Computed values

Q: What does r2SCAN+rVV10 shifted to the HSE06 gap give for RbLi2TeCl (I4mm)?
A: The absorption threshold for vertical transitions at α = 1 μm⁻¹ is 3.34 eV, the computed blueshift of the absorption onset from the bandgap is 0.29 eV, the absorption threshold for vertical transitions at α = 10 μm⁻¹ is 4.72 eV, the 589 nm absorption coefficient due to k-conserving transitions is 0.00 per μm and the ideal solar cell efficiency for a 0.5 μm thick absorber with direct absorption only is 1.7 %.

Q: What does r2SCAN+rVV10 shifted to the HSE06 gap give for CsK3Br4 (Cmmm)?
A: The absorption threshold for vertical transitions at α = 1 μm⁻¹ is 5.56 eV, the computed blueshift of the absorption onset from the bandgap is 0.04 eV, the absorption threshold for vertical transitions at α = 10 μm⁻¹ is 6.38 eV, the 589 nm absorption coefficient due to k-conserving transitions is 0.00 per μm and the ideal solar cell efficiency for a 0.5 μm thick absorber with direct absorption only is 0.0 %.

Q: What does r2SCAN+rVV10 shifted to the HSE06 gap give for Cs2ZnS2 (Ibam)?
A: The absorption threshold for vertical transitions at α = 1 μm⁻¹ is 3.95 eV, the computed blueshift of the absorption onset from the bandgap is 0.15 eV, the absorption threshold for vertical transitions at α = 10 μm⁻¹ is 4.48 eV, the 589 nm absorption coefficient due to k-conserving transitions is 0.00 per μm and the ideal solar cell efficiency for a 0.5 μm thick absorber with direct absorption only is 0.1 %.

Q: What does r2SCAN+U shifted to the HSE06 gap give for MgMn5Cr(PO4)6 (P1)?
A: The absorption threshold for vertical transitions at α = 1 μm⁻¹ is 3.07 eV, the computed blueshift of the absorption onset from the bandgap is 0.02 eV, the absorption threshold for vertical transitions at α = 10 μm⁻¹ is 3.13 eV, the 589 nm absorption coefficient due to k-conserving transitions is 0.00 per μm and the ideal solar cell efficiency for a 0.5 μm thick absorber with direct absorption only is 3.7 %.

Q: What does r2SCAN+rVV10 shifted to the HSE06 gap give for C22H30N2O12 (P-1)?
A: The absorption threshold for vertical transitions at α = 1 μm⁻¹ is 3.88 eV, the computed blueshift of the absorption onset from the bandgap is 0.02 eV, the absorption threshold for vertical transitions at α = 10 μm⁻¹ is 3.97 eV, the 589 nm absorption coefficient due to k-conserving transitions is 0.00 per μm and the ideal solar cell efficiency for a 0.5 μm thick absorber with direct absorption only is 0.1 %.

Task: estimate the r2SCAN+U+rVV10 shifted to the HSE06 gap result for RbBiMn2Cl8 (P-1).
Answer: absorption threshold for vertical transitions at α = 1 μm⁻¹ 4.09 eV, computed blueshift of the absorption onset from the bandgap 0.02 eV, absorption threshold for vertical transitions at α = 10 μm⁻¹ 4.42 eV, 589 nm absorption coefficient due to k-conserving transitions 0.00 per μm and ideal solar cell efficiency for a 0.5 μm thick absorber with direct absorption only 0.0 %

Task: estimate the r2SCAN shifted to the HSE06 gap result for MgZn3S4 (Pm).
Answer: absorption threshold for vertical transitions at α = 1 μm⁻¹ 3.62 eV, computed blueshift of the absorption onset from the bandgap 0.04 eV, absorption threshold for vertical transitions at α = 10 μm⁻¹ 4.75 eV, 589 nm absorption coefficient due to k-conserving transitions 0.00 per μm and ideal solar cell efficiency for a 0.5 μm thick absorber with direct absorption only 0.8 %

Q: What does r2SCAN+rVV10 shifted to the HSE06 gap give for C22H12Cl2N2O (P-1)?
A: The absorption threshold for vertical transitions at α = 1 μm⁻¹ is 2.85 eV, the computed blueshift of the absorption onset from the bandgap is 0.01 eV, the absorption threshold for vertical transitions at α = 10 μm⁻¹ is 2.92 eV, the 589 nm absorption coefficient due to k-conserving transitions is 0.00 per μm and the ideal solar cell efficiency for a 0.5 μm thick absorber with direct absorption only is 3.7 %.

Task: estimate the r2SCAN+U shifted to the HSE06 gap result for Na2LiCeBr6 (P21/c).
Answer: absorption threshold for vertical transitions at α = 1 μm⁻¹ 6.18 eV, computed blueshift of the absorption onset from the bandgap 1.35 eV, absorption threshold for vertical transitions at α = 10 μm⁻¹ 6.34 eV, 589 nm absorption coefficient due to k-conserving transitions 0.00 per μm and ideal solar cell efficiency for a 0.5 μm thick absorber with direct absorption only 0.0 %

Task: estimate the r2SCAN+U+rVV10 shifted to the HSE06 gap result for K3NaVBr6 (R-3m).
Answer: absorption threshold for vertical transitions at α = 1 μm⁻¹ 4.94 eV, computed blueshift of the absorption onset from the bandgap 1.12 eV, absorption threshold for vertical transitions at α = 10 μm⁻¹ 5.67 eV, 589 nm absorption coefficient due to k-conserving transitions 0.00 per μm and ideal solar cell efficiency for a 0.5 μm thick absorber with direct absorption only 0.0 %

Task: estimate the r2SCAN+rVV10 shifted to the HSE06 gap result for C14H12MnN2O4S (P-1).
Answer: absorption threshold for vertical transitions at α = 1 μm⁻¹ 3.10 eV, computed blueshift of the absorption onset from the bandgap 0.07 eV, absorption threshold for vertical transitions at α = 10 μm⁻¹ 4.78 eV, 589 nm absorption coefficient due to k-conserving transitions 0.00 per μm and ideal solar cell efficiency for a 0.5 μm thick absorber with direct absorption only 1.6 %

Q: What does r2SCAN+rVV10 shifted to the HSE06 gap give for nitronium nitrate (dinitrogen pentoxide) (P63/mmc)?
A: The absorption threshold for vertical transitions at α = 1 μm⁻¹ is 3.50 eV, the computed blueshift of the absorption onset from the bandgap is 0.33 eV, the absorption threshold for vertical transitions at α = 10 μm⁻¹ is 3.61 eV, the 589 nm absorption coefficient due to k-conserving transitions is 0.00 per μm and the ideal solar cell efficiency for a 0.5 μm thick absorber with direct absorption only is 1.2 %.

Task: estimate the r2SCAN shifted to the HSE06 gap result for KBa2IO6 (R-3).
Answer: absorption threshold for vertical transitions at α = 1 μm⁻¹ 5.40 eV, computed blueshift of the absorption onset from the bandgap 0.57 eV, absorption threshold for vertical transitions at α = 10 μm⁻¹ 6.26 eV, 589 nm absorption coefficient due to k-conserving transitions 0.00 per μm and ideal solar cell efficiency for a 0.5 μm thick absorber with direct absorption only 0.0 %

Task: estimate the r2SCAN+rVV10 shifted to the HSE06 gap result for RbCu2I3 (Pnma).
Answer: absorption threshold for vertical transitions at α = 1 μm⁻¹ 3.84 eV, computed blueshift of the absorption onset from the bandgap 0.23 eV, absorption threshold for vertical transitions at α = 10 μm⁻¹ 4.36 eV, 589 nm absorption coefficient due to k-conserving transitions 0.00 per μm and ideal solar cell efficiency for a 0.5 μm thick absorber with direct absorption only 0.4 %

Q: What does r2SCAN+rVV10 shifted to the HSE06 gap give for CoAt2 (I-42d)?
A: The absorption threshold for vertical transitions at α = 1 μm⁻¹ is 2.92 eV, the computed blueshift of the absorption onset from the bandgap is 0.15 eV, the absorption threshold for vertical transitions at α = 10 μm⁻¹ is 3.01 eV, the 589 nm absorption coefficient due to k-conserving transitions is 0.00 per μm and the ideal solar cell efficiency for a 0.5 μm thick absorber with direct absorption only is 5.2 %.

Q: What does r2SCAN+rVV10 shifted to the HSE06 gap give for CuC3N3H4Cl (P-1)?
A: The absorption threshold for vertical transitions at α = 1 μm⁻¹ is 3.97 eV, the computed blueshift of the absorption onset from the bandgap is 0.20 eV, the absorption threshold for vertical transitions at α = 10 μm⁻¹ is 4.17 eV, the 589 nm absorption coefficient due to k-conserving transitions is 0.00 per μm and the ideal solar cell efficiency for a 0.5 μm thick absorber with direct absorption only is 0.1 %.

Task: estimate the r2SCAN shifted to the HSE06 gap result for K3SnF7 (Cm).
Answer: absorption threshold for vertical transitions at α = 1 μm⁻¹ 7.17 eV, computed blueshift of the absorption onset from the bandgap 0.57 eV, absorption threshold for vertical transitions at α = 10 μm⁻¹ 8.08 eV, 589 nm absorption coefficient due to k-conserving transitions 0.00 per μm and ideal solar cell efficiency for a 0.5 μm thick absorber with direct absorption only 0.0 %

Task: estimate the r2SCAN+rVV10 shifted to the HSE06 gap result for C12H18NiO4 (P-1).
Answer: absorption threshold for vertical transitions at α = 1 μm⁻¹ 4.05 eV, computed blueshift of the absorption onset from the bandgap 0.40 eV, absorption threshold for vertical transitions at α = 10 μm⁻¹ 4.54 eV, 589 nm absorption coefficient due to k-conserving transitions 0.00 per μm and ideal solar cell efficiency for a 0.5 μm thick absorber with direct absorption only 0.0 %

Task: estimate the r2SCAN+rVV10 shifted to the HSE06 gap result for (NH4)2CuCl4·2H2O (P42/mnm).
Answer: absorption threshold for vertical transitions at α = 1 μm⁻¹ 3.45 eV, computed blueshift of the absorption onset from the bandgap 0.18 eV, absorption threshold for vertical transitions at α = 10 μm⁻¹ 3.56 eV, 589 nm absorption coefficient due to k-conserving transitions 0.00 per μm and ideal solar cell efficiency for a 0.5 μm thick absorber with direct absorption only 1.3 %

Task: estimate the r2SCAN shifted to the HSE06 gap result for K2SrPa2O7 (I4/mmm).
Answer: absorption threshold for vertical transitions at α = 1 μm⁻¹ 5.60 eV, computed blueshift of the absorption onset from the bandgap 0.43 eV, absorption threshold for vertical transitions at α = 10 μm⁻¹ 6.07 eV, 589 nm absorption coefficient due to k-conserving transitions 0.00 per μm and ideal solar cell efficiency for a 0.5 μm thick absorber with direct absorption only 0.0 %

Task: estimate the r2SCAN shifted to the HSE06 gap result for LiYBe2H8 (P-3m1).
Answer: absorption threshold for vertical transitions at α = 1 μm⁻¹ 4.52 eV, computed blueshift of the absorption onset from the bandgap 0.21 eV, absorption threshold for vertical transitions at α = 10 μm⁻¹ 4.67 eV, 589 nm absorption coefficient due to k-conserving transitions 0.00 per μm and ideal solar cell efficiency for a 0.5 μm thick absorber with direct absorption only 0.0 %

Q: What does r2SCAN+rVV10 shifted to the HSE06 gap give for C7H5KO5S (P-1)?
A: The absorption threshold for vertical transitions at α = 1 μm⁻¹ is 4.70 eV, the computed blueshift of the absorption onset from the bandgap is 0.07 eV, the absorption threshold for vertical transitions at α = 10 μm⁻¹ is 4.71 eV, the 589 nm absorption coefficient due to k-conserving transitions is 0.00 per μm and the ideal solar cell efficiency for a 0.5 μm thick absorber with direct absorption only is 0.0 %.

Q: What does r2SCAN shifted to the HSE06 gap give for Li4YTaO6 (C2)?
A: The absorption threshold for vertical transitions at α = 1 μm⁻¹ is 6.10 eV, the computed blueshift of the absorption onset from the bandgap is 0.19 eV, the absorption threshold for vertical transitions at α = 10 μm⁻¹ is 6.42 eV, the 589 nm absorption coefficient due to k-conserving transitions is 0.00 per μm and the ideal solar cell efficiency for a 0.5 μm thick absorber with direct absorption only is 0.0 %.

Task: estimate the r2SCAN+rVV10 shifted to the HSE06 gap result for C10H6ClNO (P21/c).
Answer: absorption threshold for vertical transitions at α = 1 μm⁻¹ 3.33 eV, computed blueshift of the absorption onset from the bandgap 0.03 eV, absorption threshold for vertical transitions at α = 10 μm⁻¹ 3.35 eV, 589 nm absorption coefficient due to k-conserving transitions 0.00 per μm and ideal solar cell efficiency for a 0.5 μm thick absorber with direct absorption only 2.1 %